First-principles data

## InCd₂YS₄ in No. 164
HSE results
calculated bandgap: 1.78 eV

## mercurous oxide in No. 15, temperature: 600, doping: 20
r²SCAN results
conductivity effective mass at an electron concentration of 10²⁰ cm⁻³ and 600 K: 0.35 mₑ
n-type Fermi surface complexity factor N_v*K* at 10²⁰ cm⁻³ and 600 K: 1.2
(S²σ)_max for electron doping along the highest-PF axis (CRTA, τ = 10 fs, T = 600 K): 14.0 μW/(cm K²)
hole m*_cond at p = 10²⁰ cm⁻³ and 600 K: 0.52 mₑ
complexity factor (p-type, 10²⁰ carriers/cm³, 600 K): 4.8
p-type PF_max (best axis, 600 K, τ = 10 fs): 72.1 μW/(cm K²)

## Rb2Hg3PbBi4 in P4mm
r2SCAN+rVV10 results
density: 8.91 g/cm^3
cohesive energy E_c: 1.89 eV per atom
DOS at the Fermi level: 0.327 per eV per atom

## Tl₅Th₃ in No. 63
r2SCAN+rVV10 results
volume: 28.0 Å³/atom

## MnAs₂ in No. 58
r²SCAN results
density: 6.13 g/cm^3
energy relative to competing phases: 21 meV atom⁻¹
cohesive energy E_c: 3.27 eV per atom
DOS at the Fermi level: 0.31 per eV per atom

## tungstic oxide in No. 157
r²SCAN results
ΔE_f: -2.30 eV per atom
measured: WO3 (P21/c): formation enthalpy = -200.9 kcal/mol, or -2.178 eV/atom (298 K)

## NaLaRuH6 in F-43m
r²SCAN results
density: 4.61 g/cm^3
energy relative to competing phases: -121 meV atom⁻¹
cohesive energy E_c: 3.41 eV per atom

## Rb₂GeIBr₃ in No. 8
r2SCAN+rVV10 results
minimum optical phonon frequency at q = 0: 33 cm⁻¹
highest zone-centre vibrational frequency including the LO shift: 180 cm⁻¹
mean polar phonon frequency: 59 cm⁻¹